Calculated properties

Crystal; Symmetry; Case; Functional; Remark; Result
ZrTiB4; P6/mmm, hexagonal; niobium incorporated on the titanium sublattice, 11.1% Nb-doped; r²SCAN+D3(BJ)-ATM; -; density of states within about 0.4 eV of the Fermi level 0.139 states/eV per atom
Cu2HgSiSSe3 (010); Cm, monoclinic; t_film = 4.0 Å; hybrid DFT (HSE06); -; electron affinity 3.96 eV
Hf5TiC2N4; P-3m1, trigonal; neutral hafnium vacancy (site 1 of 3), supercell size: 36 atoms; HISS; -; density of states within about 0.4 eV of the Fermi level 0.166 states/eV per atom
In2Ga3Al3N8; Cm, monoclinic; neutral nitrogen vacancy (site 4 of 8), 32-atom supercell, elemental reference states; r²SCAN+D4; -; formation energy 6.12 eV
Pt9AlSn2; P4/mmm, tetragonal; neutral platinum vacancy (site 3 of 4), supercell size: 24 atoms; hybrid DFT (HSE06); -; density of states within about 0.4 eV of the Fermi level 0.356 states/eV per atom
Zr3NbBi; C2/m, monoclinic; -; SevenNet-0 (machine-learned potential); doubtful: it relaxed to a cell whose proportions differ from the given one's by over 8%; "shear modulus (Hill average) 17.15 GPa; Young's modulus (Hill average) 48.53 GPa; Poisson's ratio (Hill average) 0.415; longitudinal speed of sound in a polycrystal 3.789 km/s; transverse speed of sound in a polycrystal 1.446 km/s; elastic Debye temperature 171.0 K"
Sr2Rh2Ga3; C2/m, monoclinic; palladium incorporated on the rhodium sublattice, substitution level 1/8; DFT (r2SCAN); doubtful: the cells may differ in a second way, such as a distortion that only some of them made, so their differences needn't come from the stated change; substitution energy -0.15 eV
NbS2F2; P-1, triclinic; 2D form, 1 monolayer; HSE06+D3; -; ionization energy 6.22 eV